Computed values

- tetragonal KO4Br in I41/a, (001) surface plane, 9.8 Å thick layer: DFT (PBEsol) average nearest-neighbor distance 1.846 Å, slab thickness between the outermost nuclei 8.438 Å